DFT results

At the DFT (r2SCAN) level, the Cu-Ag-Au compound Cu2AgAu9 [P4/mmm, No. 123] shows a bare Drude plasma energy of 7.56 eV, a lowest unscreened intraband plasma energy over electric-field directions of 7.46 eV, a LSPR quality factor −ε′/ε″ (λ = 633 nm) of 2.4, a solar absorptance at zero transmittance of 21 %, a T_lum (film thickness 10 nm) of 51 % and a width of the hyperbolic frequency range of 0.00 eV.

At the DFT (r2SCAN) level, Zr2CoRhBi2 [Pm] shows a CBM effective mass of 1.60 m0.

At the DFT (r2SCAN) level, the 193Ir Mössbauer spectrum of Sr2IrAuN [P4/mmm] shows an isomer shift at Ir nuclei with respect to a metallic Ir absorber of 1.61 mm/s.

At the r2SCAN+rVV10 level, ZnSr2SbAs [P21/m, No. 11] shows a 3d-projected electron count per Zn site in the occupied bands of 10, an occupied Zn 3d band centre relative to the VBM of -7.51 eV, a 5s-projected electron count per Sb site in the occupied bands of 1.8, an occupied Sb 5s band centre relative to the VBM of -9.22 eV, a 5p-projected electron count per Sb site in the occupied bands of 4.7 and an occupied Sb 5p band centre relative to the VBM of -2.12 eV.

At the r2SCAN+rVV10 level, C2H4Li2N2O6S [P21/c, No. 14] shows a hole effective mass m_h* at 2° from [001] of 6.1 m0 and an effective mass of holes at 2° to the bc-plane normal of 17 m0.

At the DFT (r2SCAN) level, the Mo-Ni-Pt compound MoNi14Pt [Amm2, No. 38] shows a Mo 4d projected DOS at the Fermi level (states/eV per Mo atom) of 0.99, a Ni 3d projected DOS at the Fermi level (states/eV per Ni atom) of 1.03 and a Pt 5d projected DOS at the Fermi level (states/eV per Pt atom) of 0.31.

According to r2SCAN+U+rVV10, CsAgMoCl6 (cesium silver molybdenum chloride) [P312, No. 149] has an average molybdenum spin moment with its induced spin polarisation included of 2 μB.

At the r2SCAN+rVV10 level, C14H16NiO2P2Se4 [P-1, No. 2] shows an enthalpy of formation of -0.17 eV atom⁻¹.